Q: What does DFT-r2SCAN give for LiGdTe2 in R-3m (remark: the magnetic order is undecided)?
A: The largest atomic magnetic moment is 7.02 μ_B, the saturation magnetisation μ_0M_s is 0.69 T and the energy of the lowest non-ferromagnetic order relative to the ferromagnetic state is -1 meV per magnetic atom.

Task: estimate the DFT-r2SCAN result for defect chalcopyrite HgGa2Te4 in I-4.
Answer: density 6.17 g/cm^3, energy relative to competing phases -20 meV per atom and cohesive energy per atom 2.55 eV per atom
As measured, it has a density of 6.481 g/cm³ (tetragonal defect chalcopyrite type, X-ray density).